Calculated properties

Q: What does r2SCAN+rVV10 give for the reaction GeH4(g) + Cl* → H* + GeH3Cl(g) (exchange with a surface group; the two bonds swap partners) at a surface Si atom on Cl-terminated Si(001)-(2×1) under +3.0% biaxial strain (lateral cell area of 2.51 nm²) (remark: not checked against measurements)?
A: The adsorption energy before reaction (negative if bound) is -0.11 eV, the reaction energy (from the separated reactants to the separated products) is 0.27 eV, the reaction energy (from the separated reactants to the adsorbed products, before desorption) is 0.10 eV and the desorption energy of the gaseous product is 0.17 eV.